Simulation summary

Within r2SCAN+rVV10, polar orthorhombic (Pca21) ZrO2 with Ti on 12.5% of the cation sites ((111) film at +2% biaxial strain, one quasi-random Zr28Ti4O64 cell, uniform polarization reversal with the polar and spacer layers swapping roles) (remark: this method missed its lab check; the polar phase is strongly distorted; real films switch at far lower fields) is found to have an intrinsic coercive field for forward switching, from the steepest slope of the energy path of 3.6 MV/cm and an Ec,int from the path's maximum slope, backward direction of 3.6 MV/cm. Ti-doped polar orthorhombic HfO2 (Pca2₁) with Ti on 12.5% of cation sites ((111)-oriented film at +2% epitaxial strain, biaxial, one Hf28Ti4O64 special quasirandom structure, uniform switching in which polar layers become spacers and vice versa) was studied in DFT-r2SCAN (remark: the same calculation in r2SCAN+rVV10 missed its lab check; real films switch at far lower fields), where its intrinsic coercive field for forward switching, from the steepest slope of the energy path equals 6.7 MV/cm and its Ec,int from the path's maximum slope, backward direction equals 7.4 MV/cm.